Relaxed structures from a DFT study of these cases, among others:
- a bilayer of WSiGeN4 (N-Ge-N-W-N-Si-N from the bottom) on MoSi2N4 in AbBcBbA BcCaCcB stacking; sites lettered from the bottom, anions in capitals, strained to a common lattice
- a bilayer of WSiGeN4 (N-Ge-N-W-N-Si-N from the bottom) on MoSi2N4 in AbBcBbA CaAbAaC stacking; sites lettered from the bottom, anions in capitals, strained to a common lattice
- a bilayer of WSiGeN4 (N-Ge-N-W-N-Si-N from the bottom) on MoSi2N4 midway between AbBcBbA BcCaCcB and AbBcBbA CaAbAaC stacking; sites lettered from the bottom, anions in capitals, strained to a common lattice
- a bilayer of WSiGeN4 (N-Ge-N-W-N-Si-N from the bottom) on MoSi2N4 in AbBcBbA AbBcBbA stacking; sites lettered from the bottom, anions in capitals, strained to a common lattice
- a bilayer of WSiGeN4 (N-Ge-N-W-N-Si-N from the bottom) on MoSi2N4 sliding from AbBcBbA BcCaCcB to AbBcBbA CaAbAaC stacking; sites lettered from the bottom, anions in capitals, strained to a common lattice
- a bilayer of WSiGeN4 (N-Ge-N-W-N-Si-N from the bottom) on MoSi2N4 with its upper layer shifted 1/6 of the cell's long diagonal from AbBcBbA AbBcBbA stacking; sites lettered from the bottom, anions in capitals, strained to a common lattice
- a bilayer of WSiGeN4 (N-Ge-N-W-N-Si-N from the bottom) on MoSi2N4 with its upper layer shifted 5/12 of the cell's long diagonal from AbBcBbA AbBcBbA stacking; sites lettered from the bottom, anions in capitals, strained to a common lattice
- a bilayer of WSiGeN4 (N-Ge-N-W-N-Si-N from the bottom) on MoSi2N4 with its upper layer shifted 7/12 of the cell's long diagonal from AbBcBbA AbBcBbA stacking; sites lettered from the bottom, anions in capitals, strained to a common lattice

They can include metastable forms, forms that only their symmetry keeps from distorting, and reference structures, such as a clean host or a free molecule. Many lattices were held, and may come from another functional.

A free-standing sheet (1 Ge, 1 Mo, 8 N, 3 Si and 1 W atoms), relaxed in r2SCAN+rVV10:
14
Lattice="2.5262 -1.4585 0 2.5262 1.4585 0 0 0 32" pbc="T T F"
N 0 0 7.214
Si 1.684 0 7.699
N 1.684 0 9.435
Mo 3.368 0 10.674
N 1.684 0 11.913
Si 1.684 0 13.649
N 0 0 14.133
N 0 0 17.585
Ge 1.684 0 18.226
N 1.684 0 20.075
W 3.368 0 21.319
N 1.684 0 22.568
Si 1.684 0 24.303
N 0 0 24.786

A free-standing sheet (1 Ge, 1 Mo, 8 N, 3 Si and 1 W atoms), relaxed in r2SCAN+rVV10 with the layers' lateral shift held:
14
Lattice="2.5262 -1.4585 0 2.5262 1.4585 0 0 0 32" pbc="T T F"
N 0.01 0 7.343
Si 1.694 0 7.828
N 1.689 0 9.564
Mo 3.371 0 10.803
N 1.684 0 12.043
Si 1.672 0 13.778
N 5.039 0 14.261
N 0.858 0 17.456
Ge 2.541 0 18.097
N 2.524 0 19.946
W 4.207 0 21.19
N 2.521 0 22.439
Si 2.517 0 24.174
N 0.832 0 24.657

A free-standing sheet (1 Ge, 1 Mo, 8 N, 3 Si and 1 W atoms), relaxed in r2SCAN+rVV10:
14
Lattice="2.5262 -1.4585 0 2.5262 1.4585 0 0 0 32" pbc="T T F"
N 0 0 7.483
Si 1.684 0 7.967
N 1.684 0 9.704
Mo 3.368 0 10.943
N 1.684 0 12.182
Si 1.684 0 13.918
N 0 0 14.4
N 1.684 0 17.318
Ge 3.368 0 17.957
N 3.368 0 19.806
W 0 0 21.05
N 3.368 0 22.299
Si 3.368 0 24.034
N 1.684 0 24.518

A free-standing sheet (1 Ge, 1 Mo, 8 N, 3 Si and 1 W atoms), relaxed in r2SCAN+rVV10 with the layers' lateral shift held:
14
Lattice="2.5262 -1.4585 0 2.5262 1.4585 0 0 0 32" pbc="T T F"
N 5.048 0 7.465
Si 1.68 0 7.95
N 1.682 0 9.686
Mo 3.367 0 10.925
N 1.684 0 12.164
Si 1.69 0 13.9
N 0.006 0 14.382
N 2.099 0 17.336
Ge 3.784 0 17.975
N 3.79 0 19.824
W 0.422 0 21.068
N 3.791 0 22.317
Si 3.793 0 24.052
N 2.109 0 24.535

A free-standing sheet (1 Ge, 1 Mo, 8 N, 3 Si and 1 W atoms), relaxed in r2SCAN+rVV10 with the layers' lateral shift held:
14
Lattice="2.5262 -1.4585 0 2.5262 1.4585 0 0 0 32" pbc="T T F"
N 5.052 0 7.433
Si 1.683 0 7.918
N 1.684 0 9.654
Mo 3.368 0 10.894
N 1.684 0 12.133
Si 1.686 0 13.869
N 0.001 0 14.351
N 2.526 0 17.367
Ge 4.211 0 18.006
N 4.21 0 19.855
W 0.842 0 21.1
N 4.21 0 22.348
Si 4.21 0 24.084
N 2.526 0 24.567

A free-standing sheet (1 Ge, 1 Mo, 8 N, 3 Si and 1 W atoms), relaxed in r2SCAN+rVV10 with the layers' lateral shift held:
14
Lattice="2.5262 -1.4585 0 2.5262 1.4585 0 0 0 32" pbc="T T F"
N 0.003 0 7.456
Si 1.687 0 7.941
N 1.685 0 9.677
Mo 3.369 0 10.916
N 1.684 0 12.155
Si 1.681 0 13.891
N 5.048 0 14.374
N 2.953 0 17.345
Ge 4.637 0 17.984
N 4.63 0 19.833
W 1.261 0 21.077
N 4.629 0 22.325
Si 4.628 0 24.061
N 2.944 0 24.544

A free-standing sheet (1 Ge, 1 Mo, 8 N, 3 Si and 1 W atoms), relaxed in r2SCAN+rVV10:
14
Lattice="2.5262 -1.4585 0 2.5262 1.4585 0 0 0 32" pbc="T T F"
N 0 0 7.473
Si 1.684 0 7.958
N 1.684 0 9.694
Mo 3.368 0 10.933
N 1.684 0 12.172
Si 1.684 0 13.908
N 0 0 14.391
N 3.368 0 17.328
Ge 0 0 17.967
N 0 0 19.816
W 1.684 0 21.06
N 0 0 22.309
Si 0 0 24.044
N 3.368 0 24.527

A free-standing sheet (1 Ge, 1 Mo, 8 N, 3 Si and 1 W atoms), relaxed in r2SCAN+rVV10 with the layers' lateral shift held:
14
Lattice="2.5262 -1.4585 0 2.5262 1.4585 0 0 0 32" pbc="T T F"
N 5.043 0 7.341
Si 1.675 0 7.826
N 1.68 0 9.562
Mo 3.366 0 10.801
N 1.684 0 12.041
Si 1.695 0 13.776
N 0.013 0 14.26
N 4.194 0 17.458
Ge 0.827 0 18.099
N 0.844 0 19.948
W 2.53 0 21.192
N 0.847 0 22.44
Si 0.852 0 24.176
N 4.22 0 24.659

A free-standing sheet (1 Ge, 1 Mo, 8 N, 3 Si and 1 W atoms), relaxed in rev-vdW-DF2:
14
Lattice="2.5377 -1.4652 0 2.5377 1.4652 0 0 0 32" pbc="T T F"
N 0 0 7.182
Si 1.692 0 7.673
N 1.692 0 9.42
Mo 3.384 0 10.658
N 1.692 0 11.897
Si 1.692 0 13.643
N 0 0 14.134
N 0 0 17.569
Ge 1.692 0 18.226
N 1.692 0 20.089
W 3.384 0 21.334
N 1.692 0 22.582
Si 1.692 0 24.328
N 0 0 24.818

A free-standing sheet (1 Ge, 1 Mo, 8 N, 3 Si and 1 W atoms), relaxed in rev-vdW-DF2 with the layers' lateral shift held:
14
Lattice="2.5377 -1.4652 0 2.5377 1.4652 0 0 0 32" pbc="T T F"
N 0.009 0 7.294
Si 1.701 0 7.785
N 1.696 0 9.531
Mo 3.386 0 10.77
N 1.692 0 12.008
Si 1.68 0 13.755
N 5.063 0 14.245
N 0.862 0 17.458
Ge 2.553 0 18.115
N 2.536 0 19.977
W 4.226 0 21.222
N 2.532 0 22.471
Si 2.528 0 24.217
N 0.836 0 24.706

A free-standing sheet (1 Ge, 1 Mo, 8 N, 3 Si and 1 W atoms), relaxed in rev-vdW-DF2:
14
Lattice="2.5377 -1.4652 0 2.5377 1.4652 0 0 0 32" pbc="T T F"
N 0 0 7.44
Si 1.692 0 7.931
N 1.692 0 9.677
Mo 3.384 0 10.915
N 1.692 0 12.154
Si 1.692 0 13.9
N 0 0 14.389
N 1.692 0 17.314
Ge 3.384 0 17.969
N 3.384 0 19.832
W 0 0 21.076
N 3.384 0 22.325
Si 3.384 0 24.071
N 1.692 0 24.56

A free-standing sheet (1 Ge, 1 Mo, 8 N, 3 Si and 1 W atoms), relaxed in rev-vdW-DF2 with the layers' lateral shift held:
14
Lattice="2.5377 -1.4652 0 2.5377 1.4652 0 0 0 32" pbc="T T F"
N 5.071 0 7.413
Si 1.688 0 7.904
N 1.69 0 9.65
Mo 3.382 0 10.888
N 1.692 0 12.127
Si 1.698 0 13.873
N 0.006 0 14.362
N 2.108 0 17.341
Ge 3.8 0 17.996
N 3.807 0 19.859
W 0.424 0 21.103
N 3.809 0 22.352
Si 3.811 0 24.098
N 2.119 0 24.587

A free-standing sheet (1 Ge, 1 Mo, 8 N, 3 Si and 1 W atoms), relaxed in rev-vdW-DF2 with the layers' lateral shift held:
14
Lattice="2.5377 -1.4652 0 2.5377 1.4652 0 0 0 32" pbc="T T F"
N 5.075 0 7.384
Si 1.691 0 7.875
N 1.691 0 9.621
Mo 3.383 0 10.86
N 1.692 0 12.098
Si 1.694 0 13.844
N 0.001 0 14.335
N 2.538 0 17.369
Ge 4.23 0 18.025
N 4.229 0 19.887
W 0.846 0 21.132
N 4.229 0 22.381
Si 4.23 0 24.127
N 2.538 0 24.616

A free-standing sheet (1 Ge, 1 Mo, 8 N, 3 Si and 1 W atoms), relaxed in rev-vdW-DF2 with the layers' lateral shift held:
14
Lattice="2.5377 -1.4652 0 2.5377 1.4652 0 0 0 32" pbc="T T F"
N 0.003 0 7.402
Si 1.695 0 7.893
N 1.693 0 9.64
Mo 3.384 0 10.878
N 1.692 0 12.116
Si 1.689 0 13.863
N 5.072 0 14.353
N 2.967 0 17.351
Ge 4.659 0 18.006
N 4.651 0 19.869
W 1.267 0 21.113
N 4.65 0 22.362
Si 4.649 0 24.108
N 2.957 0 24.597

A free-standing sheet (1 Ge, 1 Mo, 8 N, 3 Si and 1 W atoms), relaxed in rev-vdW-DF2:
14
Lattice="2.5377 -1.4652 0 2.5377 1.4652 0 0 0 32" pbc="T T F"
N 0 0 7.419
Si 1.692 0 7.91
N 1.692 0 9.656
Mo 3.384 0 10.895
N 1.692 0 12.133
Si 1.692 0 13.879
N 0 0 14.37
N 3.384 0 17.335
Ge 0 0 17.99
N 0 0 19.853
W 1.692 0 21.097
N 0 0 22.346
Si 0 0 24.092
N 3.384 0 24.581

A free-standing sheet (1 Ge, 1 Mo, 8 N, 3 Si and 1 W atoms), relaxed in rev-vdW-DF2 with the layers' lateral shift held:
14
Lattice="2.5377 -1.4652 0 2.5377 1.4652 0 0 0 32" pbc="T T F"
N 5.067 0 7.29
Si 1.684 0 7.781
N 1.688 0 9.528
Mo 3.382 0 10.766
N 1.692 0 12.004
Si 1.702 0 13.751
N 0.011 0 14.241
N 4.213 0 17.462
Ge 0.83 0 18.119
N 0.848 0 19.981
W 2.542 0 21.226
N 0.851 0 22.475
Si 0.856 0 24.221
N 4.239 0 24.71

A free-standing sheet (1 Ge, 1 Mo, 8 N, 3 Si and 1 W atoms), relaxed in optB86b-vdW:
14
Lattice="2.5369 -1.4647 0 2.5369 1.4647 0 0 0 32" pbc="T T F"
N 0 0 7.185
Si 1.691 0 7.679
N 1.691 0 9.426
Mo 3.382 0 10.664
N 1.691 0 11.903
Si 1.691 0 13.65
N 0 0 14.143
N 0 0 17.562
Ge 1.691 0 18.221
N 1.691 0 20.083
W 3.382 0 21.327
N 1.691 0 22.577
Si 1.691 0 24.323
N 0 0 24.815

A free-standing sheet (1 Ge, 1 Mo, 8 N, 3 Si and 1 W atoms), relaxed in optB86b-vdW with the layers' lateral shift held:
14
Lattice="2.5369 -1.4647 0 2.5369 1.4647 0 0 0 32" pbc="T T F"
N 0.009 0 7.299
Si 1.701 0 7.793
N 1.695 0 9.54
Mo 3.385 0 10.778
N 1.691 0 12.017
Si 1.679 0 13.764
N 5.06 0 14.257
N 0.863 0 17.449
Ge 2.553 0 18.107
N 2.535 0 19.968
W 4.224 0 21.213
N 2.531 0 22.463
Si 2.526 0 24.209
N 0.835 0 24.701

A free-standing sheet (1 Ge, 1 Mo, 8 N, 3 Si and 1 W atoms), relaxed in optB86b-vdW:
14
Lattice="2.5369 -1.4647 0 2.5369 1.4647 0 0 0 32" pbc="T T F"
N 0 0 7.441
Si 1.691 0 7.935
N 1.691 0 9.682
Mo 3.382 0 10.92
N 1.691 0 12.159
Si 1.691 0 13.905
N 0 0 14.397
N 1.691 0 17.308
Ge 3.382 0 17.965
N 3.382 0 19.826
W 0 0 21.071
N 3.382 0 22.321
Si 3.382 0 24.067
N 1.691 0 24.559

A free-standing sheet (1 Ge, 1 Mo, 8 N, 3 Si and 1 W atoms), relaxed in optB86b-vdW with the layers' lateral shift held:
14
Lattice="2.5369 -1.4647 0 2.5369 1.4647 0 0 0 32" pbc="T T F"
N 5.069 0 7.413
Si 1.687 0 7.907
N 1.689 0 9.654
Mo 3.381 0 10.892
N 1.691 0 12.131
Si 1.697 0 13.877
N 0.006 0 14.37
N 2.107 0 17.336
Ge 3.799 0 17.993
N 3.806 0 19.855
W 0.424 0 21.099
N 3.808 0 22.349
Si 3.81 0 24.095
N 2.119 0 24.587

A free-standing sheet (1 Ge, 1 Mo, 8 N, 3 Si and 1 W atoms), relaxed in optB86b-vdW with the layers' lateral shift held:
14
Lattice="2.5369 -1.4647 0 2.5369 1.4647 0 0 0 32" pbc="T T F"
N 5.073 0 7.387
Si 1.69 0 7.881
N 1.691 0 9.628
Mo 3.382 0 10.866
N 1.691 0 12.105
Si 1.693 0 13.851
N 0.001 0 14.344
N 2.537 0 17.362
Ge 4.229 0 18.019
N 4.228 0 19.88
W 0.845 0 21.125
N 4.228 0 22.375
Si 4.228 0 24.121
N 2.537 0 24.613

A free-standing sheet (1 Ge, 1 Mo, 8 N, 3 Si and 1 W atoms), relaxed in optB86b-vdW with the layers' lateral shift held:
14
Lattice="2.5369 -1.4647 0 2.5369 1.4647 0 0 0 32" pbc="T T F"
N 0.003 0 7.403
Si 1.694 0 7.897
N 1.692 0 9.644
Mo 3.383 0 10.882
N 1.691 0 12.121
Si 1.688 0 13.867
N 5.07 0 14.36
N 2.966 0 17.346
Ge 4.658 0 18.003
N 4.65 0 19.864
W 1.267 0 21.109
N 4.649 0 22.359
Si 4.647 0 24.105
N 2.956 0 24.597

A free-standing sheet (1 Ge, 1 Mo, 8 N, 3 Si and 1 W atoms), relaxed in optB86b-vdW:
14
Lattice="2.5369 -1.4647 0 2.5369 1.4647 0 0 0 32" pbc="T T F"
N 0 0 7.42
Si 1.691 0 7.914
N 1.691 0 9.661
Mo 3.382 0 10.899
N 1.691 0 12.138
Si 1.691 0 13.884
N 0 0 14.378
N 3.382 0 17.329
Ge 0 0 17.986
N 0 0 19.847
W 1.691 0 21.092
N 0 0 22.341
Si 0 0 24.088
N 3.382 0 24.58

A free-standing sheet (1 Ge, 1 Mo, 8 N, 3 Si and 1 W atoms), relaxed in optB86b-vdW with the layers' lateral shift held:
14
Lattice="2.5369 -1.4647 0 2.5369 1.4647 0 0 0 32" pbc="T T F"
N 5.065 0 7.294
Si 1.683 0 7.788
N 1.688 0 9.535
Mo 3.38 0 10.774
N 1.691 0 12.012
Si 1.702 0 13.759
N 0.012 0 14.252
N 4.211 0 17.454
Ge 0.829 0 18.112
N 0.848 0 19.973
W 2.541 0 21.218
N 0.851 0 22.467
Si 0.856 0 24.214
N 4.239 0 24.705

A free-standing sheet (1 Ge, 1 Mo, 8 N, 3 Si and 1 W atoms), relaxed in LDA:
14
Lattice="2.5156 -1.4524 0 2.5156 1.4524 0 0 0 32" pbc="T T F"
N 0 0 7.193
Si 1.677 0 7.677
N 1.677 0 9.411
Mo 3.354 0 10.634
N 1.677 0 11.858
Si 1.677 0 13.591
N 0 0 14.075
N 0 0 17.642
Ge 1.677 0 18.281
N 1.677 0 20.125
W 3.354 0 21.356
N 1.677 0 22.591
Si 1.677 0 24.325
N 0 0 24.807

A free-standing sheet (1 Ge, 1 Mo, 8 N, 3 Si and 1 W atoms), relaxed in LDA with the layers' lateral shift held:
14
Lattice="2.5156 -1.4524 0 2.5156 1.4524 0 0 0 32" pbc="T T F"
N 0.006 0 7.34
Si 1.683 0 7.824
N 1.68 0 9.558
Mo 3.356 0 10.781
N 1.677 0 12.005
Si 1.669 0 13.739
N 5.022 0 14.222
N 0.85 0 17.495
Ge 2.527 0 18.134
N 2.514 0 19.978
W 4.19 0 21.209
N 2.512 0 22.444
Si 2.508 0 24.178
N 0.831 0 24.66

A free-standing sheet (1 Ge, 1 Mo, 8 N, 3 Si and 1 W atoms), relaxed in LDA:
14
Lattice="2.5156 -1.4524 0 2.5156 1.4524 0 0 0 32" pbc="T T F"
N 0 0 7.525
Si 1.677 0 8.009
N 1.677 0 9.743
Mo 3.354 0 10.966
N 1.677 0 12.189
Si 1.677 0 13.923
N 0 0 14.405
N 1.677 0 17.312
Ge 3.354 0 17.95
N 3.354 0 19.793
W 0 0 21.025
N 3.354 0 22.26
Si 3.354 0 23.993
N 1.677 0 24.476

A free-standing sheet (1 Ge, 1 Mo, 8 N, 3 Si and 1 W atoms), relaxed in LDA with the layers' lateral shift held:
14
Lattice="2.5156 -1.4524 0 2.5156 1.4524 0 0 0 32" pbc="T T F"
N 5.027 0 7.493
Si 1.673 0 7.977
N 1.675 0 9.711
Mo 3.353 0 10.934
N 1.677 0 12.157
Si 1.683 0 13.891
N 0.006 0 14.373
N 2.09 0 17.343
Ge 3.768 0 17.982
N 3.774 0 19.825
W 0.421 0 21.057
N 3.775 0 22.292
Si 3.777 0 24.025
N 2.1 0 24.508

A free-standing sheet (1 Ge, 1 Mo, 8 N, 3 Si and 1 W atoms), relaxed in LDA with the layers' lateral shift held:
14
Lattice="2.5156 -1.4524 0 2.5156 1.4524 0 0 0 32" pbc="T T F"
N 5.03 0 7.46
Si 1.676 0 7.944
N 1.677 0 9.678
Mo 3.354 0 10.902
N 1.677 0 12.125
Si 1.679 0 13.859
N 0.001 0 14.341
N 2.515 0 17.376
Ge 4.193 0 18.014
N 4.192 0 19.858
W 0.838 0 21.089
N 4.193 0 22.324
Si 4.193 0 24.057
N 2.516 0 24.54

A free-standing sheet (1 Ge, 1 Mo, 8 N, 3 Si and 1 W atoms), relaxed in LDA with the layers' lateral shift held:
14
Lattice="2.5156 -1.4524 0 2.5156 1.4524 0 0 0 32" pbc="T T F"
N 0.002 0 7.474
Si 1.679 0 7.958
N 1.678 0 9.692
Mo 3.355 0 10.915
N 1.677 0 12.138
Si 1.675 0 13.872
N 5.028 0 14.355
N 2.94 0 17.363
Ge 4.618 0 18
N 4.611 0 19.844
W 1.256 0 21.076
N 4.61 0 22.311
Si 4.609 0 24.044
N 2.932 0 24.527

A free-standing sheet (1 Ge, 1 Mo, 8 N, 3 Si and 1 W atoms), relaxed in LDA:
14
Lattice="2.5156 -1.4524 0 2.5156 1.4524 0 0 0 32" pbc="T T F"
N 0 0 7.502
Si 1.677 0 7.986
N 1.677 0 9.72
Mo 3.354 0 10.943
N 1.677 0 12.166
Si 1.677 0 13.9
N 0 0 14.384
N 3.354 0 17.335
Ge 0 0 17.972
N 0 0 19.816
W 1.677 0 21.047
N 0 0 22.282
Si 0 0 24.016
N 3.354 0 24.498

A free-standing sheet (1 Ge, 1 Mo, 8 N, 3 Si and 1 W atoms), relaxed in LDA with the layers' lateral shift held:
14
Lattice="2.5156 -1.4524 0 2.5156 1.4524 0 0 0 32" pbc="T T F"
N 5.026 0 7.335
Si 1.671 0 7.819
N 1.675 0 9.553
Mo 3.353 0 10.777
N 1.677 0 12
Si 1.684 0 13.734
N 0.008 0 14.217
N 4.181 0 17.5
Ge 0.828 0 18.139
N 0.84 0 19.983
W 2.518 0 21.214
N 0.842 0 22.449
Si 0.845 0 24.183
N 4.2 0 24.665

A free-standing sheet (1 Ge, 1 Mo, 8 N, 3 Si and 1 W atoms), relaxed in r2SCAN+rVV10 with the layers' lateral shift held:
14
Lattice="2.5262 -1.4585 0 2.5262 1.4585 0 0 0 32" pbc="T T F"
N 2.526 1.449 7.414
Si 1.684 -0.009 7.898
N 1.684 -0.004 9.634
Mo 3.368 -0.002 10.874
N 1.684 0 12.113
Si 1.686 0.012 13.848
N 2.527 -1.445 14.331
N 2.526 0.348 17.387
Ge 4.211 0.349 18.027
N 4.21 0.367 19.876
W 0.842 0.369 21.12
N 4.21 0.37 22.368
Si 4.21 0.375 24.104
N 2.526 0.375 24.587
